DFT results

MoCl5 adsorbed on a full inhibitor layer of diethyl disulfide (bound by Et2S2 → 2 C2H5S*; 2.8 per nm²) on clean TiN(100) (surface cell area 1.78 nm², p = 10 Pa) was studied in transition-state theory on r²SCAN+rVV10 (remark: not checked against measurements; its electronic state is in doubt; the adsorbed precursor is ionized, so this holds only at about one per cell; with estimated vibrations), where its log10 of the equilibrium site occupancy (fraction of sites) by the intact molecule at 400 °C, neglecting reactions equals -2.0.

The reaction MoCl5 → MoCl4* + Cl* at a full inhibitor layer of (dimethylamino)trimethylsilane (bound by SiMe3(NMe2) → SiC5H14N* + ½ H2; 2.2 per nm²) on bare Ru(10-10) (0.92 nm² cell, gas at 10 Pa) was studied in transition-state theory on r²SCAN+rVV10 (remark: not checked against measurements; r2SCAN+rVV10's magnetism here may be an artefact; with estimated vibrations), where its Ea(from adsorbed state, 400 °C) in the Arrhenius rate law equals 0.43 eV, its log₁₀ of the Arrhenius prefactor for the surface reaction starting from the adsorbed state, in s⁻¹, at 400 °C equals 13.2, its common logarithm of the forward reaction rate coefficient (per second, from the adsorbed state) at 400 °C equals 10.0, its log10 of the rate constant of the reverse reaction in s⁻¹ at 400 °C equals 12.6 and its base-10 logarithm of the per-site forward rate in s⁻¹ at 400 °C, assuming no reverse reaction equals 4.1.

The reaction SiH3(NSi2H6) → SiH2(NSi2H6)* + H* at a full inhibitor layer of aniline (bound by aniline → C6H6N* + ½ H2; 5.4 per nm²), less one molecule per cell, on clean Cu(111) (surface cell area 1.48 nm², p = 10 Pa) was studied in transition-state theory on rev-vdW-DF2//r²SCAN+rVV10 (remark: not checked against measurements; an unconfirmed saddle; assumes that the H is carried off; the top may be a constrained point on the way into the layer; with estimated vibrations), where its log₁₀ of the net reaction rate per surface site (s⁻¹) at 150 °C, side reactions ignored equals -6.2, its log₁₀ of the net reaction rate per surface site (s⁻¹) at 250 °C, side reactions ignored equals -5.4 and its log₁₀ of the net reaction rate per surface site (s⁻¹) at 350 °C, side reactions ignored equals -4.8.

H2 adsorbed on Ru(EtCp)(NC4H4)-exposed amorphous HfO2 (6.7 OH·nm⁻²) carrying O-Ru(EtCp)* from reaction with O-H*, with pyrrole released (A = 1.19 nm² per cell) was studied in rev-vdW-DF2//r²SCAN+rVV10 (remark: not checked against measurements; one patch of a glass that a learned potential made), where its adsorption energy of the intact molecule, negative when bound equals -0.11 eV.

Within HSE06-D3(BJ)//r²SCAN+rVV10, the reaction C7H5O2* + H* → C6H6 + CO2* at a full inhibitor layer of benzoic acid (bound by PhCOOH + OH* → C7H5O2* + H2O; 0.7 per nm²) on methyl-terminated amorphous SiO2 with residual OH (2.8 Si-CH3 and 1.4 OH per nm²), a model of SiOCH (A = 1.45 nm² per cell) (remark: r2SCAN+rVV10 missed its lab check on layers' densities and losses; one patch of a glass that a learned potential made; the slab may have a lower form) is found to have a reaction energy ΔE, products fully separated of 2.57 eV.

Within r²SCAN+rVV10, the reaction HfCp(NMe2)3 → C11H22HfN3* + H* (by C-H scission; HfCp(NMe2)3 = (cyclopentadienyl)tris(dimethylamido)hafnium) at a full inhibitor layer of aniline (bound by aniline → C6H6N* + ½ H2; 2.7 per nm²), less one molecule per cell, on clean W(110) (A = 1.48 nm² per cell) (remark: an unconfirmed saddle) is found to have a Bader charge of the reacting W atom at the transition state of 0.26 e, a Bader charge of the reacting C atom at the transition state of -0.55 e and a Bader charge of the reacting H atom at the transition state of -0.19 e.

Within ωB97M-V//r²SCAN+rVV10, the reaction RuCp2 → Ru(C5H5)* + C5H5* (opening one of the surface's Si-N bonds; RuCp2 = bis(cyclopentadienyl)ruthenium) on non-crystalline Si3N4 with areal densities of 4.3 F and 4.3 NH per square nanometre (A = 1.16 nm² per cell) (remark: not checked against measurements; its edge-sharing tetrahedra may be unusually reactive; one patch of a glass that a learned potential made; the slab has a lower form) is found to have a final-state energy with products adsorbed, relative to reactants at infinite separation of 2.15 eV.

Within r²SCAN+rVV10, H2 adsorbed on a full inhibitor layer of ethanol (bound by EtOH + OH* → C2H5O* + H2O; 3.4 per nm²) on a-WO3 with 4.1 OH/nm² (W native oxide model) (A = 1.46 nm² per cell) (remark: this method missed its lab check on layers' densities and losses; one patch of a glass that a learned potential made) is found to have an adsorption energy of the intact molecule, negative when bound of -0.10 eV.

The reaction [C6H5N]H* + ZnEt2 → [C6H5N]ZnEt* + C2H6 (ZnEt2 = diethylzinc) at a full inhibitor layer of aniline (bound by aniline + OH* → C6H6N* + H2O; 4.5 per nm²), less one molecule per cell, on amorphous Al2O3 with 7.2 OH per nm² (1.11 nm² cell) was studied in r²SCAN+rVV10 (remark: an unconfirmed saddle; one patch of a glass that a learned potential made; the slab has a lower form), where its reacting H-C distance at the transition state equals 1.50 Å, its reacting Zn-N distance at the transition state equals 2.09 Å, its reacting N-H distance at the transition state equals 1.30 Å and its reacting Zn-C distance at the transition state equals 2.20 Å.

The reaction [C5H13O2Si]* + Ru(tmm)(CO)3 → [C5H13O2Si]Ru(tmm)(CO)2* + CO (Ru(tmm)(CO)3 = tricarbonyl(trimethylenemethane)ruthenium) at a full inhibitor layer of trimethoxy(propyl)silane (bound by Si(nPr)(OMe)3 → SiC5H13O2* + CH2O* + ½ H2; 2.0 per nm²) on clean Mo(110) (surface cell area 1.54 nm², p = 10 Pa) was studied in transition-state theory on rev-vdW-DF2//r²SCAN+rVV10 (remark: not checked against measurements; from a constrained structure, not a true saddle; the final products' energy is unknown; with estimated vibrations), where its log₁₀ of the net reaction rate per surface site (s⁻¹) at 150 °C, side reactions ignored equals -20.2 and its log₁₀ of the net reaction rate per surface site (s⁻¹) at 250 °C, side reactions ignored equals -16.9.